With GGA-PBEsol, we obtain for L21 NbRu2Al a DOS within ~0.4 eV of EF of 0.119 states/eV per atom. Calculations on V2FeCoPd6Ni6 (I-42m) with MACE-MPA-0 (machine-learned potential) yield a bulk modulus K of 194 GPa. With LAK, we obtain for an isolated sheet of Sc2 Se1 Te2 (remark: doubtful) a VBM depth below vacuum of 5.64 eV. Calculations on the neutral H interstitial in α-Cr2O3 (40-atom simulation cell) with LDA yield a M_tot per cell of 1 μ_B and a largest single-site spin moment (m_max) of 2.832 μ_B. With SevenNet-0 (machine-learned potential), we obtain for Au2 Ir1 Pt1 (11-20) (P-6m2, no. 187) (slab thickness = 4.1 Å) a specific surface energy of 1.55 J m⁻². With HSEsol, we obtain for ordered Hf0.25Zr0.25Ti0.5O2 (Cmm2, no. 35) a theoretical largest eigenvalue gap in the neighborhood of the Fermi level of 3.856 eV and a theoretical E_LUMO − E_HOMO of 3.856 eV. Calculations on L10 CuNi (1 1 0) (P4/mmm, no. 123) (slab thickness = 8.7 Å) with PET-OMat-S (machine-learned potential) yield a specific surface energy of 2.04 J m⁻². With HSE, we obtain for a (11-20)-oriented film of ordered Cd0.5Hg0.5S (about 8 Å thick, with tellurium in place of the outermost sulfur) a theoretical minimum direct energy gap of 2.252 eV. With RPBE, we obtain for a Ga atom occupying a Si lattice site (3-fold site) in C1 Ge1 Si2 (P6_3mc, no. 186) (6.25% Ga-doped) a DOS within ~0.4 eV of EF of 0.154 states/eV per atom. Calculations on Br1 Cd1 Cl1 (Pmm2, no. 25) with SevenNet-l3i5+D3(BJ) (machine-learned potential) yield an energy of mixing ΔE_mix (reference states: CdCl2 and CdBr2, both in space group P-4m2) of 2.363 meV atom⁻¹. With GGA-PBE, we obtain for Ni1 Pd1 (11-20) (P-6m2, no. 187) (slab thickness = 8.1 Å) a workfunction of 4.68 eV. With revTPSS, we obtain for neutral antisite Ti on the Hf sublattice (site 2 of 2) in ordered Hf0.5Zr0.25Ti0.25O2 (P2, no. 3) (vs. pure elements, 36 atoms/cell) (remark: doubtful: it includes the strain energy of another functional's geometry) a formation energy E_f of 1.58 eV. Calculations on Ta substituting for Nb in NbMoSe2Te2 (P-6m2) (1 in 4) with r²SCAN+rVV10 yield a length of lattice vector a of 3.509 Å, a lattice constant c of 13.40 Å, a mean distance between the dopant and its 6 nearest neighbours of 2.596 Å and a volume change per atom of 0.181 %. Calculations on Ti2CO (R-3m) with GGA-PBE yield a DOS within ~0.2 eV of EF of 0.416 states/eV per atom. With r²SCAN+rVV10, we obtain for 1T-SnSSe (remark: doubtful: it includes the strain energy of another functional's geometry) a formation energy per atom of -0.51 eV/atom. With PBE+D3(BJ), we obtain for a neutral missing P atom (next to 2 V) in Bi1 Br2 P2 V1 (Pm, no. 6) (vs. pure elements, 24 atoms/cell) a formation energy E_f of 0.36 eV. Calculations on Cr1 O3 V1 (R3c, no. 161) with GGA-PBEsol (remark: not the ground state) yield a mean atomic volume of 9.8 Å3/atom. With GGA-PBEsol, we obtain for the (001) surface of rock-salt CaTe (Fm-3m) (9.4 Å film) a specific surface energy of 0.36 J m⁻². With LDA, we obtain for a (101)-oriented film of Pd1 Zn1 (about 9 Å thick, with gold in place of the outermost zinc) a workfunction of 5.56 eV. With GGA-PBEsol, we obtain for the neutral F interstitial in ordered HfGe0.5Si0.5O4 (I-4, no. 82) (vs. pure elements, 24 atoms/cell) a formation energy E_f of 1.82 eV. With LDA, we obtain for Cu1 Zn1 (11-20) (R-3m, no. 166) (slab thickness = 5.2 Å) an average nearest-neighbor distance of 2.435 Å, a distance between the top and bottom atomic planes of the slab of 3.884 Å and a shortest interatomic distance of 2.393 Å. Calculations on ordered Mg0.5Cd0.5Al1.5In0.5S4 (R3m, no. 160) with r²SCAN yield a harmonic mean of the directional hole effective masses of 1.272 m_e and an energy of mixing ΔE_mix (reference states: MgCdIn4S8 and MgCdAl4S8, both in space group F-43m) of 13.47 meV atom⁻¹. With GGA-PBE, we obtain for the (010) surface of Y2O3 (Pbcn) (5.8 Å film) a VBM depth below vacuum of 5.36 eV. Calculations on the (11-20) surface of AuInTe2 (R3m) (9.3 Å film) with BLYP (remark: doubtful: it includes the strain energy of another functional's geometry) yield a specific surface energy of 0.01 J m⁻².